* clean (100) surface of TiN, reaction [C8H17O3P]H* + MoCl5 → [C8H17O3P]MoCl4* + HCl at a full inhibitor layer of octylphosphonic acid (bound by OctPO3H2 → PC8H18O3* + ½ H2; 5.0 per nm²), less one molecule per cell,, slab cell with a surface area of 1.78 nm²: rev-vdW-DF2//r²SCAN+rVV10 (remark: not checked against measurements; an unconfirmed saddle) E<sub>TS</sub> − E(separated reactants) 0.54 eV
* methylated amorphous SiO<sub>2</sub> with 2.8 Si-CH<sub>3</sub>/nm² and 1.4 OH/nm² (model of SiOCH), reaction O-[C3H9Si]* + SiH(NMe2)3 → O-SiH(NMe2)2* + [C3H9Si]NMe2 (SiH(NMe2)3 = tris(dimethylamino)silane) at a full inhibitor layer of (dimethylamino)trimethylsilane (bound by SiMe3(NMe2) + H* → SiC3H9* + C2H7N; 0.7 per nm²), slab cell with a surface area of 1.45 nm²: HSE06-D3(BJ)//r²SCAN+rVV10 (remark: not checked against measurements; one patch of a glass that a learned potential made; the slab may have a lower form) reaction energy from the separated reactants to the adsorbed products -0.45 eV, ΔE<sub>r</sub> for non-interacting reactants going to non-interacting products -0.10 eV
* OH-terminated a-MoO<sub>3</sub> (4.1 OH/nm²) as a model for molybdenum native oxide, reaction [C5H4N]H* + HfCl4 → [C5H4N]HfCl3* + HCl at a full inhibitor layer of pyridine (bound by pyridine → C5H4N* + H*; 2.0 per nm²), 1.46 nm² surface unit cell, gas-phase pressure of 10 Pa: transition-state theory on HSE06-D3(BJ)//r²SCAN+rVV10 (remark: not checked against measurements; from a constrained structure, not a true saddle; its electronic state is in doubt; one patch of a glass that a learned potential made; with estimated vibrations) log10 of the first-order rate constant for reaction of the adsorbed species, in s⁻¹, at 250 °C -14.6
* bare copper(111), reaction [C4H9S]* + CoCp(CO)2 → [C4H9S]Co(C5H5)(CO)* + CO (CoCp(CO)2 = dicarbonyl(cyclopentadienyl)cobalt) at a full inhibitor layer of butanethiol (bound by BuSH → C4H9S* + ½ H2; 6.1 per nm²), less one molecule per cell,, 1.48 nm² surface unit cell, gas-phase pressure of 10 Pa: transition-state theory on rev-vdW-DF2//r²SCAN+rVV10 (remark: not checked against measurements; the top may be a constrained point on the way into the layer; with estimated vibrations) Arrhenius activation energy for reaction from the adsorbed state (250 °C) 2.19 eV, log10 of the first-order rate constant for reaction of the adsorbed species, in s⁻¹, at 250 °C -8.5, log10(k<sub>rev</sub>/s⁻¹) at 250 °C 11.4, log10 of the reaction probability per surface collision at 250 °C -22.8
* bare ruthenium(0001), reaction Ru(EtCp)2 → C14H17Ru* + H* (by C-H scission; Ru(EtCp)2 = bis(ethylcyclopentadienyl)ruthenium) at a full inhibitor layer of p-toluidine (bound by toluidine → C7H8N* + ½ H2; 1.9 per nm²), less one molecule per cell,, 1.57 nm² surface unit cell, gas-phase pressure of 10 Pa: transition-state theory on optB88-vdW//r²SCAN+rVV10 (remark: not checked against measurements; a higher saddle may lie on the way; assumes that the H is carried off; with estimated vibrations) log10 of the net rate per site in s⁻¹ at 150 °C, ignoring competing reactions -0.5, log10 of the net rate per site in s⁻¹ at 250 °C, ignoring competing reactions 2.1, log10 of the net rate per site in s⁻¹ at 350 °C, ignoring competing reactions 3.7
* amorphous HfO2 with 6.7 OH per nm², (cyclopentadienyl)tris(dimethylamido)zirconium adsorbed on a full inhibitor layer of (dimethylamino)trimethylsilane (bound by SiMe3(NMe2) + H* → SiC3H9* + C2H7N; 2.5 per nm²), 1.19 nm² cell: transition-state theory on r²SCAN+rVV10 (remark: not checked against measurements; one patch of a glass that a learned potential made; with estimated vibrations) E<sub>a</sub>(molecular desorption, 250 °C) in the Arrhenius rate law 0.67 eV, log10(ν<sub>des</sub> / s⁻¹) for desorption of the intact molecule at 250 °C 19.0, log10 of the molecular desorption rate constant in s⁻¹ at 150 °C 11.0, log10 of the molecular desorption rate constant in s⁻¹ at 250 °C 12.6
* bare tungsten(110), MoF6 adsorbed on a full inhibitor layer of butylphosphonic acid (bound by BuPO3H2 → PC4H10O3* + ½ H2; 5.4 per nm²), slab cell with a surface area of 1.48 nm²: optB88-vdW//r²SCAN+rVV10 (remark: not checked against measurements; the adsorbed precursor is ionized, so this holds only at about one per cell) non-dissociative adsorption energy (negative if bound) -1.97 eV
* amorphous Si<sub>3</sub>N<sub>4</sub> with 4.3×10¹⁴ cm⁻² NH<sub>2</sub> and 4.3×10¹⁴ cm⁻² NH, reaction N-[C6H12BO2]* + Hf(NMe2)4 → N-Hf(NMe2)3* + [C6H12BO2]NMe2 (Hf(NMe2)4 = tetrakis(dimethylamido)hafnium) at a full inhibitor layer of pinacolborane (bound by HBpin + H* → BC6H12O2* + H2; 1.7 per nm²), less one molecule per cell,, slab cell with a surface area of 1.16 nm²: optB88-vdW//r²SCAN+rVV10 (remark: not checked against measurements; crowded by its periodic images; its edge-sharing tetrahedra may be unusually reactive; one patch of a glass that a learned potential made; the slab has a lower form) ΔE‡ (from the adsorbed state) 2.37 eV